Simulation summary

r²SCAN gives Si_{i} in titanium silicide (TiSi2) (Cmcm, No. 63) (remark: not checked against measurements) a migration volume (along c) of 3.4 Å³ and a Vineyard attempt frequency (along c) of 7.1 THz.